Simulation summary

With DFT (PBE), we obtain for Sc₂TaNbN₄ (P3m1) (pressurized to 7.5 GPa) a ΔV/V of -2.676 %. Calculations on V₂OTeI₂ (P4mm) (pressurized to 8 GPa) with r2SCAN+rVV10 yield a ΔV/V of -12.54 %.